Simulation summary

Within DFT-HSE06, Ca(Ga) in Ga1 N1 (charge 0, spin 1/2, about Cs symmetry, nucleus: Ga with 4 N at 1.93 to 1.96 Å, 1.96 Å from the atom with the most spin, mean of 2 alike) (remark: the isotropic part lacks core polarization) is found to have an isotropic ⁶⁹Ga hyperfine coupling a of -97.0 MHz and an axial ⁶⁹Ga hyperfine coupling b (A∥ = a + 2b) of 1.34 MHz.